Calculated properties

A (1 0 0) slab of InGa4Al (C2/m) (6.8 Å thick film) was studied in HSE06 (remark: doubtful: it includes the strain energy of another functional's geometry), where its surface energy equals 0.41 J/m2.